{"compound": "C13H10Ag3As2NO5", "space_group": "P-1", "method": "r2SCAN+rVV10", "As 4p orbital occupancy per atom": 1.4, "mean energy of the filled arsenic 4p states measured from the valence band edge [eV]": -6.04, "O 2p orbital occupancy per atom": 4.9, "mean energy of the filled oxygen 2p states measured from the valence band edge [eV]": -3.96, "N 2p orbital occupancy per atom": 3.7, "mean energy of the filled nitrogen 2p states measured from the valence band edge [eV]": -4.06}
{"compound": "Br2CeF", "space_group": "R3m", "method": "r2SCAN+rVV10", "Ce 5d orbital occupancy per atom": 1.2, "mean energy of the filled cerium 5d states measured from the valence band edge [eV]": -4.41, "Ce 4f orbital occupancy per atom": 1.2, "mean energy of the filled cerium 4f states measured from the valence band edge [eV]": -0.29, "Br 4p orbital occupancy per atom": 5.3, "mean energy of the filled bromine 4p states measured from the valence band edge [eV]": -3.00}
{"compound": "GeNa2Se4Th", "space_group": "P2/m", "method": "r2SCAN+rVV10", "Se 4p orbital occupancy per atom": 4.7, "mean energy of the filled selenium 4p states measured from the valence band edge [eV]": -2.19}
{"compound": "C12H28O4P2S4", "space_group": "P-1", "method": "r2SCAN+rVV10", "C 2p orbital occupancy per atom": 3.0, "mean energy of the filled carbon 2p states measured from the valence band edge [eV]": -4.50, "H 1s orbital occupancy per atom": 0.7, "mean energy of the filled hydrogen 1s states measured from the valence band edge [eV]": -4.49, "P 3p orbital occupancy per atom": 1.6, "mean energy of the filled phosphorus 3p states measured from the valence band edge [eV]": -6.25}
{"compound": "C5H6AgN3O2", "space_group": "Fdd2", "method": "r2SCAN+rVV10", "Ag 4d orbital occupancy per atom": 9.8, "mean energy of the filled silver 4d states measured from the valence band edge [eV]": -2.63, "C 2p orbital occupancy per atom": 2.5, "mean energy of the filled carbon 2p states measured from the valence band edge [eV]": -5.86, "O 2p orbital occupancy per atom": 4.5, "mean energy of the filled oxygen 2p states measured from the valence band edge [eV]": -3.97}
{"compound": "BiMn2Ni9", "space_group": "P4/mmm", "method": "DFT (r2SCAN)", "Bi 6p orbital occupancy per atom": 3.6, "normalized first moment of the occupied Bi 6p projected density of states about EF [eV]": -5.07}
{"compound": "Y2Ir3GaSi4", "space_group": "P-4m2", "method": "DFT (r2SCAN)", "Ga 4p orbital occupancy per atom": 2.3, "normalized first moment of the occupied Ga 4p projected density of states about EF [eV]": -4.74, "Si 3p orbital occupancy per atom": 2.8, "normalized first moment of the occupied Si 3p projected density of states about EF [eV]": -4.21}
{"compound": "C26H32N4NiO4P2S4", "space_group": "P-1", "method": "r2SCAN+rVV10", "S 3p orbital occupancy per atom": 4.6, "mean energy of the filled sulfur 3p states measured from the valence band edge [eV]": -2.26}
{"compound": "C12H12Cl2CuN4O10", "space_group": "P-1", "method": "r2SCAN+rVV10", "Cu 3d orbital occupancy per atom": 9.2, "mean energy of the filled copper 3d states measured from the valence band edge [eV]": -2.05, "C 2p orbital occupancy per atom": 2.6, "mean energy of the filled carbon 2p states measured from the valence band edge [eV]": -5.31, "O 2p orbital occupancy per atom": 4.7, "mean energy of the filled oxygen 2p states measured from the valence band edge [eV]": -3.60}
{"compound": "C4H6MnO6", "space_group": "P212121", "method": "r2SCAN+U+rVV10", "O 2p orbital occupancy per atom": 4.8, "mean energy of the filled oxygen 2p states measured from the valence band edge [eV]": -4.52}
{"compound": "Ru4Sn3Ti", "space_group": "I4/mmm", "method": "DFT (r2SCAN)", "Ti 3d orbital occupancy per atom": 2.7, "normalized first moment of the occupied Ti 3d projected density of states about EF [eV]": -2.93, "Ru 4d orbital occupancy per atom": 7.6, "normalized first moment of the occupied Ru 4d projected density of states about EF [eV]": -2.95, "Sn 5s orbital occupancy per atom": 1.2, "normalized first moment of the occupied Sn 5s projected density of states about EF [eV]": -9.28}
{"compound": "Ba2InNdS5", "space_group": "Cmc21", "method": "r2SCAN+rVV10", "S 3p orbital occupancy per atom": 5.0, "mean energy of the filled sulfur 3p states measured from the valence band edge [eV]": -1.41}
{"compound": "Bi2OSc4", "space_group": "I4/mmm", "method": "DFT (r2SCAN)", "O 2p orbital occupancy per atom": 4.9, "normalized first moment of the occupied O 2p projected density of states about EF [eV]": -6.45}
{"compound": "SrLaMnTiO6", "space_group": "P2/c", "method": "r2SCAN+U", "La 5d orbital occupancy per atom": 1.1, "normalized first moment of the occupied La 5d projected density of states about EF [eV]": -4.60, "La 4f orbital occupancy per atom": 0.2, "normalized first moment of the occupied La 4f projected density of states about EF [eV]": -3.66, "Mn 3d orbital occupancy per atom": 4.9, "normalized first moment of the occupied Mn 3d projected density of states about EF [eV]": -4.44}
{"compound": "GeNi2", "space_group": "P21/m", "method": "DFT (r2SCAN)", "Ni 3d orbital occupancy per atom": 8.9, "normalized first moment of the occupied Ni 3d projected density of states about EF [eV]": -2.11, "Ge 4s orbital occupancy per atom": 1.5, "normalized first moment of the occupied Ge 4s projected density of states about EF [eV]": -9.69, "Ge 4p orbital occupancy per atom": 3.1, "normalized first moment of the occupied Ge 4p projected density of states about EF [eV]": -4.45}
{"compound": "FeCo5Ga6", "space_group": "Immm", "method": "DFT (r2SCAN)", "Fe 3d orbital occupancy per atom": 7.0, "normalized first moment of the occupied Fe 3d projected density of states about EF [eV]": -1.83, "Co 3d orbital occupancy per atom": 8.0, "normalized first moment of the occupied Co 3d projected density of states about EF [eV]": -1.86, "Ga 4s orbital occupancy per atom": 1.0, "normalized first moment of the occupied Ga 4s projected density of states about EF [eV]": -7.78}
{"compound": "AlPtTiZn", "space_group": "F-43m", "method": "DFT (r2SCAN)", "Ti 3d orbital occupancy per atom": 3.1, "normalized first moment of the occupied Ti 3d projected density of states about EF [eV]": -2.70, "Pt 5d orbital occupancy per atom": 9.0, "normalized first moment of the occupied Pt 5d projected density of states about EF [eV]": -4.68, "Zn 3d orbital occupancy per atom": 9.9, "normalized first moment of the occupied Zn 3d projected density of states about EF [eV]": -8.37}
{"compound": "BrCl2ScY", "space_group": "C2/m", "method": "r2SCAN+rVV10", "Y 4d orbital occupancy per atom": 1.8, "mean energy of the filled yttrium 4d states measured from the valence band edge [eV]": -2.72, "Sc 3d orbital occupancy per atom": 1.7, "mean energy of the filled scandium 3d states measured from the valence band edge [eV]": -1.66, "Br 4p orbital occupancy per atom": 5.4, "mean energy of the filled bromine 4p states measured from the valence band edge [eV]": -4.91}
{"compound": "Rb2NaZnF6", "space_group": "Fm-3m", "method": "DFT (r2SCAN)", "Rb 4p orbital occupancy per atom": 6.0, "normalized first moment of the occupied Rb 4p projected density of states about EF [eV]": -7.19, "Zn 3d orbital occupancy per atom": 9.7, "normalized first moment of the occupied Zn 3d projected density of states about EF [eV]": -4.61, "F 2p orbital occupancy per atom": 5.7, "normalized first moment of the occupied F 2p projected density of states about EF [eV]": -1.72}
{"compound": "Te8V9", "space_group": "P1", "method": "DFT (r2SCAN)", "V 3d orbital occupancy per atom": 3.9, "mean energy of the filled vanadium 3d states measured from the valence band edge [eV]": -1.43, "Te 5s orbital occupancy per atom": 1.8, "mean energy of the filled tellurium 5s states measured from the valence band edge [eV]": -11.49, "Te 5p orbital occupancy per atom": 4.5, "mean energy of the filled tellurium 5p states measured from the valence band edge [eV]": -3.15}
{"compound": "CoCsHoSe3", "space_group": "Cmcm", "method": "r2SCAN+rVV10", "Cs 5p orbital occupancy per atom": 6.0, "mean energy of the filled cesium 5p states measured from the valence band edge [eV]": -8.23, "Ho 5d orbital occupancy per atom": 1.9, "Co 3d orbital occupancy per atom": 7.4, "mean energy of the filled cobalt 3d states measured from the valence band edge [eV]": -2.48, "Se 4p orbital occupancy per atom": 4.8}
{"compound": "TeZr3", "space_group": "P42/n", "method": "DFT (r2SCAN)", "Zr 4d orbital occupancy per atom": 3.2, "normalized first moment of the occupied Zr 4d projected density of states about EF [eV]": -1.60, "Te 5s orbital occupancy per atom": 1.5, "normalized first moment of the occupied Te 5s projected density of states about EF [eV]": -13.26, "Te 5p orbital occupancy per atom": 4.1, "normalized first moment of the occupied Te 5p projected density of states about EF [eV]": -5.24}
{"compound": "AsBiHf2Rh2", "space_group": "Pm", "method": "DFT (r2SCAN)", "Bi 6p orbital occupancy per atom": 3.5, "mean energy of the filled bismuth 6p states measured from the valence band edge [eV]": -3.58, "As 4s orbital occupancy per atom": 1.6, "mean energy of the filled arsenic 4s states measured from the valence band edge [eV]": -11.65, "As 4p orbital occupancy per atom": 3.7, "mean energy of the filled arsenic 4p states measured from the valence band edge [eV]": -3.82}
{"compound": "Cu6GePd2", "space_group": "C2/m", "method": "DFT (r2SCAN)", "Ge 4p orbital occupancy per atom": 3.1, "normalized first moment of the occupied Ge 4p projected density of states about EF [eV]": -4.15}
{"compound": "K3O8P2Sc", "space_group": "P-3", "method": "DFT (r2SCAN)", "K 3p orbital occupancy per atom": 6.0, "mean energy of the filled potassium 3p states measured from the valence band edge [eV]": -11.33, "Sc 3d orbital occupancy per atom": 1.2, "mean energy of the filled scandium 3d states measured from the valence band edge [eV]": -3.53, "P 3p orbital occupancy per atom": 1.1, "mean energy of the filled phosphorus 3p states measured from the valence band edge [eV]": -4.72}
{"compound": "Co3GeTa2", "space_group": "P63/mmc", "method": "DFT (r2SCAN)", "Ta 5d orbital occupancy per atom": 4.1, "normalized first moment of the occupied Ta 5d projected density of states about EF [eV]": -2.76, "Co 3d orbital occupancy per atom": 7.9, "normalized first moment of the occupied Co 3d projected density of states about EF [eV]": -2.19, "Ge 4s orbital occupancy per atom": 1.3, "normalized first moment of the occupied Ge 4s projected density of states about EF [eV]": -10.30}
{"compound": "Al2Mg6Zn", "space_group": "P-62m", "method": "DFT (r2SCAN)", "Zn 3d orbital occupancy per atom": 10, "normalized first moment of the occupied Zn 3d projected density of states about EF [eV]": -7.62, "Al 3p orbital occupancy per atom": 3.4, "normalized first moment of the occupied Al 3p projected density of states about EF [eV]": -2.66}
{"compound": "NbPdZn", "space_group": "Cmcm", "method": "DFT (r2SCAN)", "Nb 4d orbital occupancy per atom": 4.4, "normalized first moment of the occupied Nb 4d projected density of states about EF [eV]": -2.32, "Pd 4d orbital occupancy per atom": 9.4, "normalized first moment of the occupied Pd 4d projected density of states about EF [eV]": -3.47, "Zn 3d orbital occupancy per atom": 10, "normalized first moment of the occupied Zn 3d projected density of states about EF [eV]": -7.32}
{"compound": "ordered Cs1.5K0.5CrO4", "space_group": "P-3m1", "method": "DFT (r2SCAN)", "Cs 5p orbital occupancy per atom": 5.9, "mean energy of the filled cesium 5p states measured from the valence band edge [eV]": -6.01, "K 3p orbital occupancy per atom": 6.0, "mean energy of the filled potassium 3p states measured from the valence band edge [eV]": -11.13, "Cr 3d orbital occupancy per atom": 3.9, "mean energy of the filled chromium 3d states measured from the valence band edge [eV]": -3.13}
{"compound": "Ba8In3", "space_group": "P-1", "method": "DFT (r2SCAN)", "Ba 5p orbital occupancy per atom": 6.0, "normalized first moment of the occupied Ba 5p projected density of states about EF [eV]": -14.57, "In 5s orbital occupancy per atom": 1.7, "normalized first moment of the occupied In 5s projected density of states about EF [eV]": -4.86, "In 5p orbital occupancy per atom": 3.6, "normalized first moment of the occupied In 5p projected density of states about EF [eV]": -0.84}
{"compound": "CrIr3", "space_group": "Pmmn", "method": "DFT (r2SCAN)", "Cr 3d orbital occupancy per atom": 5.0, "normalized first moment of the occupied Cr 3d projected density of states about EF [eV]": -2.45, "Ir 5d orbital occupancy per atom": 7.8, "normalized first moment of the occupied Ir 5d projected density of states about EF [eV]": -3.98}
{"compound": "Ca2Ga4Pd3Rh", "space_group": "P-4m2", "method": "DFT (r2SCAN)", "Rh 4d orbital occupancy per atom": 8.5, "normalized first moment of the occupied Rh 4d projected density of states about EF [eV]": -2.42, "Pd 4d orbital occupancy per atom": 9.3, "normalized first moment of the occupied Pd 4d projected density of states about EF [eV]": -3.63, "Ga 4s orbital occupancy per atom": 1.3, "normalized first moment of the occupied Ga 4s projected density of states about EF [eV]": -6.63}